Crystal & Symmetry & Case & Theory & Result \\
\hline
CuSeO$_{4}$ & C2/c & at 600 kelvin & r2SCAN & median group velocity of heat-carrying phonons along the direction of lowest thermal conductivity 1.5 km/s; median lifetime of heat-carrying phonons along the direction of lowest thermal conductivity 6.3 ps \\
Tl$_{2}$MnSnTe$_{4}$ & I$\bar{4}$2m & at 300 kelvin & r2SCAN+rVV10 & median phonon group velocity (heat-carrying modes, κ$_{max}$ direction) 0.95 km/s; median τ of heat-carrying phonons along the κ$_{max}$ direction 2.6 ps \\